{"formula": "beta-Ga2O3", "case": "pair made of F incorporated on the O sublattice and Be incorporated on the Ga sublattice, charge +1, spin 1/2, on the Ga site with 4 O at a mean 1.84 Å and the O site with 3 Ga at a mean 1.91 Å, about C1 symmetry, nucleus: Be with 3 O at 1.59 to 1.74 Å and 1 F at 1.71 Å, part of the defect, 1.74 Å from the atom with the most spin", "xc": "r²SCAN on HSE06 geometries", "isotropic hyperfine coupling constant for ⁹Be [MHz]": 2.63, "dipolar hyperfine coupling constant T of ⁹Be (A∥ = a_iso + 2T) [MHz]": -1.05, "⁹Be quadrupole coupling constant [MHz]": -0.87, "Voronoi atomic spin population ρ [electrons]": -0.006}